crystal	system	functional	remark	reaction energy relative to isolated adsorbed species, without coadsorbate interactions [eV]
reaction Ru(cod)(CO)* → Ru(CO)* + cod* on Ru(0001)	cod: 1,5-cyclooctadiene	optB88-vdW//rev-vdW-DF2	this method puts whole depositions too far uphill	0.48
the reaction BN* → B* + N* on Mo(321)	-	RPBE//rev-vdW-DF2	not checked against measurements	0.55